Simulation summary

| crystal | symmetry | case | functional | remark | result |
|---|---|---|---|---|---|
| a (110) superlattice of perovskite SrTiO3 and LaAlO3 | - | 1 and 1 cation planes in turn, stress-free, space group Pmma, pseudocubic axes a ≤ b | PBEsol on r2SCAN+rVV10 geometries | not checked against measurements | mean Born effective charge of Al along a 3.83 e; mean Born effective charge of Al along b 3.83 e; mean Born effective charge of Al along c 2.99 e; mean Born effective charge of Ti along a 5.42 e; mean Born effective charge of Ti along b 5.42 e; mean Born effective charge of Ti along c 6.69 e |
| threefold-coordinated Si atom with one dangling bond and three Si neighbours, near the interface between HfO2 and Si(001) | - | 0.7 Å into the Si from interface 2, the lower (001) face of Si against HfO2, total charge +1, reaction: Si-H + H in a bond of the channel → bare Si + H2 | HSE06 + transition-state theory with a kT/h prefactor | one path at one site in one model; this method missed its lab check | log10 of the zero-point-corrected forward rate per second (at 125 °C) 2.3; log10 of the zero-point-corrected forward rate per second (at 400 °C) 6.9; log10 of the zero-point-corrected reverse rate per second (at 125 °C) 7.7; log10 of the zero-point-corrected reverse rate per second (at 400 °C) 10.1 |
| CoTaSi | Pnma, orthorhombic | r2SCAN structure, axes b < a < c | r2SCAN + spin-orbit coupling + Boltzmann transport with a constant relaxation time | the same calculation in r2SCAN missed its lab check on Hall coefficients for a constant mean free path; the mean Hall coefficient's sign depends on the scattering that is assumed | ordinary weak-field Hall coefficient at 295 K (negative if electron-like) (field along a) -36.1 ×10⁻¹⁰ m³/C; ordinary weak-field Hall coefficient at 295 K (negative if electron-like) (field along b) 1.81 ×10⁻¹⁰ m³/C; ordinary weak-field Hall coefficient at 295 K (negative if electron-like) (field along c) -9.05 ×10⁻¹⁰ m³/C; ordinary weak-field Hall coefficient at 295 K (negative if electron-like) (averaged over directions) -14.5 ×10⁻¹⁰ m³/C |
| interstitial O in amorphous In-Ga-Zn oxide (In:Ga:Zn = 4:2:3) | - | at a site where it rests at charge 0 as a peroxide ion, with O bonded to Zn at 1.91 Å, Zn at 2.05 Å, and O bonded to In at 2.13 Å, In at 2.28 Å, In at 2.52 Å | r2SCAN | a learned potential made the glass; not checked against measurements, and a related check on crystals missed; the RPA puts such levels lower in energy; one site in one model | transition level below conduction band (0/-2) 0.28 eV |
| amorphous In-Ga-Zn oxide (In:Ga:Zn = 5:1:3) | - | O atom (neighbours Zn at 2.08 Å (which has 4 O), In at 2.14 Å (5 O), In at 2.15 Å (5 O), In at 2.28 Å (6 O); 2.69 Å from the defect) at an O vacancy (charge 0; the missing O was bonded to 2 In and 2 Zn; nearest metals In at 1.4 Å, Zn at 1.8 Å, Zn at 2.6 Å, In at 2.6 Å and Zn at 3.1 Å), 1 eV broadening, energy scale calibrated to ZnO's measured peak | LAK with a full core hole on r2SCAN geometries | such values missed their lab check; a learned potential made the glass | onset of the O K-edge absorption (where the cross-section reaches 0.25 Mb) 531.47 eV; centroid of the O K-edge absorption (over 528 to 548 eV) 538.06 eV; peak energy of the O K-edge absorption (1st of 3 peaks) 533.4 eV; peak energy of the O K-edge absorption (2nd of 3 peaks) 535.7 eV; peak energy of the O K-edge absorption (3rd of 3 peaks) 539.7 eV |
| amorphous Si3N4 with 4.3 NH2 and 4.3 NH per nm² | - | F atom (in HF, which has no bond to the surface; bonded to H; accepting an H bond from N, donating an H bond to F) of reacted NF3 (split into N2 (with N from the slab, with no bond to the surface), 2 × F (on Si) and HF (with H from the slab, with no bond to the surface)), coverage 0.86 per nm² | r2SCAN ΔSCF on r2SCAN+rVV10 geometries | its lab check passed, but had no case like this; one small patch, and a learned potential made the glass; the surface is metastable, as it has a lower form; other products may be lower | core-level F 1s binding energy (from the vacuum level of the adsorbate-free surface, calibrated to one measured line) 690.29 eV |
| hexafluorobutadiene adsorbed on α-cristobalite SiO2(101) with 4.9 single silanols per nm² | - | coverage 0.61 per nm², intact | ωB97M-V//r2SCAN+rVV10 | the same calculation in r2SCAN+rVV10 missed its lab check | adsorption energy (negative if bound) -0.55 eV |
| Bi2Ta3S6 | P63/mcm | r2SCAN structure | r2SCAN | - | mean Fermi velocity 4.54 ×10⁵ m/s |
| Si2N2O | - | O primary knock-on atom (PKA), sinoite structure, axes c < b < a, bonded to 2 Si, 200-atom cell at 0 K, kicked along [-0.25 0.08 -1], 75° from pointing at a bonded neighbour, on a line that passes 0.5 Å from the Si atom 4.8 Å ahead | r2SCAN molecular dynamics | this method missed its lab check in oxides | threshold displacement energy (for any lasting damage) 10.4 eV; threshold displacement energy (for a Frenkel pair, not necessarily of the struck atom) 10.4 eV |
| clean monoclinic HfO2(001) surface | - | etch step CH2F2(g) → CH2F (on 1 Hf and 1 O) + F (on 2 Hf) (CH2F2 breaking its C-F bond), 1.06 nm² cell | rev-vdW-DF2//r2SCAN+rVV10 | not checked against measurements; the surface is metastable, as it has a lower form | adsorption energy before reaction (negative if bound) -0.61 eV; reaction energy (from the separated reactants to the product) -3.05 eV |
| gaseous Ni(C2Me2)(CO)3 | - | name: (2-butyne)tricarbonylnickel | B2GP-PLYP-D3(BJ)//ωB97X-D3(BJ) | not checked against measurements; the double hybrid and the other functionals disagree | vertical ionization energy 9.30 eV; adiabatic ionization energy 8.99 eV |
| isolated neutral Sc–Hf atom pair | - | lowest electronic state found, spin-unrestricted | scalar-relativistic Hartree-Fock | unlike r2SCAN's | net number of unpaired spins (0.8 Å apart) 1; net number of unpaired spins (1 Å apart) 3; net number of unpaired spins (1.2 Å apart) 5; net number of unpaired spins (1.3 Å apart) 5; net number of unpaired spins (1.4 Å apart) 5; net number of unpaired spins (1.5 Å apart) 5 |
| A7 P | R-3m, rhombohedral | r2SCAN structure | r2SCAN + Boltzmann transport with a constant mean free path | this method missed its lab check; without dispersion, so weakly bound layers or chains may lie too far apart; the mean Hall coefficient's sign depends on the scattering that is assumed; the bands' parts of the mean Hall coefficient nearly cancel, so unequal scattering could change even its sign | ordinary weak-field Hall coefficient at 295 K (negative if electron-like) (field along a) -1.29 ×10⁻¹⁰ m³/C; ordinary weak-field Hall coefficient at 295 K (negative if electron-like) (field along c) -10.4 ×10⁻¹⁰ m³/C; ordinary weak-field Hall coefficient at 295 K (negative if electron-like) (averaged over directions) -4.33 ×10⁻¹⁰ m³/C |
| SiF2/fluorinated α-Al2O3(0001) (15.3 bridging F nm⁻²) | - | coverage 0.73 per nm², intact | HSE06-D3//r2SCAN+rVV10 | not checked against measurements | adsorption energy (negative if bound) -0.30 eV |
| Mo5 on S-deficient monolayer MoS2 (freestanding, one S vacancy per 16 top S sites) | - | lowest flat-lying form | r2SCAN+rVV10 | the flat form isn't level | shortest Mo-Mo distance within the cluster 2.14 Å; shortest distance to a surface S atom 2.46 Å; net Bader charge on the cluster 1.66 e; net Hirshfeld spin moment on the cluster 0.0 μB; adhesion energy against the free cluster frozen in this shape (positive if bound) 8.00 eV |
| aqueous-phase Si–C scission by OH⁻ in the Si(OH)3-CH2SiH3 cluster model of SiC or SiCO | - | 6 further explicit waters, etchant at 1 mol/L, associative path | PBE0-D3(BJ)/SMD//B3LYP-D4 | this method missed its lab check | Gibbs energy of the reactant complex relative to the separated reactants (25 °C) -20.9 kJ/mol; Gibbs energy of the first transition state relative to the separated reactants (Si-O forms, 25 °C) 48.3 kJ/mol; Gibbs energy of the intermediate relative to the separated reactants (adduct, 25 °C) 32.2 kJ/mol; Gibbs energy of the second transition state relative to the separated reactants (Si-C breaks and H transfer, 25 °C) 95.5 kJ/mol; Gibbs energy of the product complex relative to the separated reactants (25 °C) -85.2 kJ/mol |